DFT results

crystal & space group & case & method & remark & result \\
\hline
α-cristobalite SiO$_2$(101) surface with 4.9 single silanol groups per nm² & - & band of the O-H stretch of weakly hydrogen-bonded OH bonded to Si (one mode per cell) at the reacting site before the step O-MoCl4* + SiH4 → O-MoHCl3* + SiH3Cl (earlier: MoCl5 binds at O-H and loses Cl as HCl), slab model with a cell area of 1.6 nm² & r2SCAN+rVV10 & - & mean length of the stretching bonds 0.968 Å; Cartesian force constant between the bond's two atoms (along the bond) 46.1 eV/Å²; hydrogen-bond length from H to Cl 2.33 Å \\
o-hafnium oxide & #29 & ($\mathrm{H_{i}}$ + $\mathrm{Ti_{Hf}}$) complex, charge 0, spin 1/2, about C1 symmetry, nucleus: O with 1 H at 0.97 Å, 1 Ti at 2.15 Å and 2 Hf at 2.25 to 2.29 Å, 2.15 Å from the atom with the most spin & DFT-HSE06 & the electron may be partly the host's own & isotropic ¹⁷O hyperfine coupling a 2.97 MHz; axial ¹⁷O hyperfine coupling b (A∥ = a + 2b) -1.25 MHz; quadrupole coupling eQVzz/h of ¹⁷O -6.16 MHz; field-gradient asymmetry η 0.13; net spin on the atom (in its Voronoi cell) 0.008 electrons; net p spin on the atom (in its PAW sphere) -0.002 electrons \\